r²SCAN with a full core hole run on low-density amorphous InGaZnO4 (4.75 g/cm³), O atom (neighbours Ga at 1.87 Å (which has 4 O), Ga at 1.88 Å (4 O), Zn at 1.91 Å (4 O)), non-defective cell, melt-quench realization 5, spectrum broadened by 1 eV, photon energies calibrated using the experimental ZnO peak (remark: such values missed their lab check; a learned potential made the glass) finished: onset of the O K-edge absorption (where the cross-section reaches 0.25 Mb) = 532.72 eV, centroid of the O K-edge absorption (over 528 to 548 eV) = 538.70 eV, peak energy of the O K-edge absorption (1st of 3 peaks) = 535.2 eV, peak energy of the O K-edge absorption (2nd of 3 peaks) = 537.8 eV, peak energy of the O K-edge absorption (3rd of 3 peaks) = 544.3 eV
r²SCAN with half a core hole run on amorphous indium gallium oxide with an atomic In:Ga ratio of 1:2, O atom (neighbours Ga at 1.81 Å (which has 5 O), Ga at 1.87 Å (5 O), In at 2.05 Å (7 O)), non-defective cell, melt-quench realization 1, spectrum broadened by 1 eV, photon energies calibrated using the experimental ZnO peak (remark: such values missed their lab check; a learned potential made the glass) finished: onset of the O K-edge absorption (where the cross-section reaches 0.25 Mb) = 532.61 eV, centroid of the O K-edge absorption (over 528 to 548 eV) = 539.54 eV, peak energy of the O K-edge absorption (1st of 3 peaks) = 535.3 eV, peak energy of the O K-edge absorption (2nd of 3 peaks) = 538.4 eV, peak energy of the O K-edge absorption (3rd of 3 peaks) = 540.7 eV
r²SCAN with half a core hole run on amorphous In-Ga oxide (In:Ga = 2:1), O atom (neighbours Ga at 1.89 Å (which has 4 O), Ga at 2.02 Å (5 O), In at 2.19 Å (7 O), In at 2.23 Å (6 O)), defect-free, quenched sample 2, 1 eV broadening, energy scale calibrated to ZnO's measured peak (remark: such values missed their lab check; a learned potential made the glass) finished: onset of the O K-edge absorption (where the cross-section reaches 0.25 Mb) = 532.22 eV, centroid of the O K-edge absorption (over 528 to 548 eV) = 539.15 eV, peak energy of the O K-edge absorption (1st of 4 peaks) = 533.9 eV, peak energy of the O K-edge absorption (2nd of 4 peaks) = 538.4 eV, peak energy of the O K-edge absorption (3rd of 4 peaks) = 541.6 eV, peak energy of the O K-edge absorption (4th of 4 peaks) = 545.3 eV
LAK with a full core hole on r²SCAN geometries run on amorphous gallium zinc oxide with an atomic Ga:Zn ratio of 1:5, O atom (neighbours Ga at 1.91 Å (which has 4 O), Zn at 1.92 Å (4 O), Zn at 1.97 Å (3 O), Zn at 2.06 Å (3 O); 2.77 Å from the defect) at an O vacancy (charge 0; the missing O was bonded to 4 Zn; nearest metals Zn at 1.6 Å, Zn at 1.7 Å, Zn at 1.7 Å, Zn at 1.9 Å and Zn at 3.7 Å), broadened by 1 eV, energy scale aligned to the experimental peak of ZnO (remark: such values missed their lab check; a learned potential made the glass) finished: onset of the O K-edge absorption (where the cross-section reaches 0.25 Mb) = 531.90 eV, centroid of the O K-edge absorption (over 528 to 548 eV) = 538.96 eV, peak energy of the O K-edge absorption (1st of 2 peaks) = 537.2 eV, peak energy of the O K-edge absorption (2nd of 2 peaks) = 546.2 eV
LAK with a full core hole on r²SCAN geometries run on amorphous In-Ga oxide (In:Ga = 1:5), O atom (neighbours Ga at 1.89 Å (which has 4 O), Ga at 1.95 Å (5 O), In at 2.31 Å (6 O), In at 2.57 Å (6 O)), defect-free, quenched sample 7, 1 eV broadening, energy scale calibrated to ZnO's measured peak (remark: such values missed their lab check; a learned potential made the glass) finished: onset of the O K-edge absorption (where the cross-section reaches 0.25 Mb) = 532.31 eV, centroid of the O K-edge absorption (over 528 to 548 eV) = 538.56 eV, peak energy of the O K-edge absorption (1st of 2 peaks) = 533.6 eV, peak energy of the O K-edge absorption (2nd of 2 peaks) = 539.9 eV
r²SCAN with a full core hole run on amorphous indium zinc oxide with an atomic In:Zn ratio of 1:2, O atom (neighbours Zn at 1.90 Å (which has 4 O), Zn at 1.98 Å (4 O), Zn at 2.22 Å (4 O), In at 2.32 Å (6 O)), non-defective cell, melt-quench realization 7, spectrum broadened by 1 eV, photon energies calibrated using the experimental ZnO peak (remark: such values missed their lab check; a learned potential made the glass) finished: onset of the O K-edge absorption (where the cross-section reaches 0.25 Mb) = 531.58 eV, centroid of the O K-edge absorption (over 528 to 548 eV) = 538.28 eV, peak energy of the O K-edge absorption (1st of 3 peaks) = 533.5 eV, peak energy of the O K-edge absorption (2nd of 3 peaks) = 537.9 eV, peak energy of the O K-edge absorption (3rd of 3 peaks) = 546.4 eV
r²SCAN with a full core hole run on amorphous 2:1:1 indium-gallium-zinc oxide, O atom (neighbours Zn at 1.92 Å (which has 4 O), In at 2.04 Å (5 O), In at 2.07 Å (6 O), Ga at 2.33 Å (5 O)), non-defective cell, melt-quench realization 6, spectrum broadened by 1 eV, photon energies calibrated using the experimental ZnO peak (remark: such values missed their lab check; a learned potential made the glass) finished: onset of the O K-edge absorption (where the cross-section reaches 0.25 Mb) = 531.98 eV, centroid of the O K-edge absorption (over 528 to 548 eV) = 538.85 eV, peak energy of the O K-edge absorption (1st of 4 peaks) = 533.7 eV, peak energy of the O K-edge absorption (2nd of 4 peaks) = 535.2 eV, peak energy of the O K-edge absorption (3rd of 4 peaks) = 539.9 eV, peak energy of the O K-edge absorption (4th of 4 peaks) = 546.7 eV
r²SCAN with half a core hole run on amorphous 3:2:1 indium-gallium-zinc oxide, O atom (neighbours Ga at 1.81 Å (which has 4 O), Zn at 2.06 Å (5 O), In at 2.23 Å (6 O), In at 2.31 Å (6 O); 2.72 Å from the defect) at an O vacancy (charge +2; the missing O was bonded to 1 In, 2 Ga and 1 Zn; nearest metals Zn at 2.4 Å, Ga at 2.5 Å, In at 2.8 Å, Ga at 2.9 Å and Ga at 3.5 Å), broadened by 1 eV, energy scale aligned to the experimental peak of ZnO (remark: such values missed their lab check; a learned potential made the glass) finished: onset of the O K-edge absorption (where the cross-section reaches 0.25 Mb) = 532.13 eV, centroid of the O K-edge absorption (over 528 to 548 eV) = 538.69 eV, peak energy of the O K-edge absorption (1st of 3 peaks) = 534.6 eV, peak energy of the O K-edge absorption (2nd of 3 peaks) = 537.3 eV, peak energy of the O K-edge absorption (3rd of 3 peaks) = 542.2 eV
LAK with a full core hole on r²SCAN geometries run on am-In2O3, O atom (neighbours In at 2.10 Å (which has 5 O), In at 2.26 Å (6 O), In at 2.27 Å (6 O), In at 2.35 Å (6 O)), non-defective cell, melt-quench realization 7, spectrum broadened by 1 eV, photon energies calibrated using the experimental ZnO peak (remark: such values missed their lab check; a learned potential made the glass) finished: onset of the O K-edge absorption (where the cross-section reaches 0.25 Mb) = 531.31 eV, centroid of the O K-edge absorption (over 528 to 548 eV) = 538.03 eV, peak energy of the O K-edge absorption (1st of 2 peaks) = 533.1 eV, peak energy of the O K-edge absorption (2nd of 2 peaks) = 538.5 eV
LAK with a full core hole on r²SCAN geometries run on amorphous Ga-Zn oxide (Ga:Zn = 5:1), O atom (of a hydroxyl; neighbours Ga at 1.87 Å (which has 4 O), Ga at 1.91 Å (4 O); H at 1.009 Å; 1.01 Å from the defect) at interstitial H (charge +1; as a hydroxyl; nearest metals Ga at 2.4 Å, Ga at 2.5 Å, Ga at 2.5 Å, Zn at 3.0 Å and Ga at 3.1 Å), 1 eV broadening, energy scale calibrated to ZnO's measured peak (remark: such values missed their lab check; a learned potential made the glass) finished: onset of the O K-edge absorption (where the cross-section reaches 0.25 Mb) = 534.56 eV, centroid of the O K-edge absorption (over 528 to 548 eV) = 539.72 eV, peak energy of the O K-edge absorption (the only peak) = 540.2 eV
r²SCAN with half a core hole run on amorphous 2:1:3 indium-gallium-zinc oxide, O atom (neighbours Zn at 1.94 Å (which has 4 O), Ga at 1.99 Å (5 O), Zn at 2.16 Å (5 O), In at 2.27 Å (6 O)), non-defective cell, melt-quench realization 6, spectrum broadened by 1 eV, photon energies calibrated using the experimental ZnO peak (remark: such values missed their lab check; a learned potential made the glass) finished: onset of the O K-edge absorption (where the cross-section reaches 0.25 Mb) = 531.91 eV, centroid of the O K-edge absorption (over 528 to 548 eV) = 538.69 eV, peak energy of the O K-edge absorption (1st of 2 peaks) = 534.0 eV, peak energy of the O K-edge absorption (2nd of 2 peaks) = 538.6 eV